Calculated properties

r2SCAN+rVV10 gives Al4Ge3Sb4SiO24 (space group Pmm2, no. 25) a hole DOS mass of 1.45 m0, a minimum energy separation to the next conduction band for states near the CBM of 1.61 eV, a splitting between the lowest and next conduction bands at the conduction band minimum of 1.74 eV, a minimum VB1–VB2 splitting over states near the VBM of 0.45 eV, an effective hole mass m_h* along the direction of smallest mass of 1.31 m0 and a maximum eigenvalue of the hole effective-mass tensor of 2.06 m0.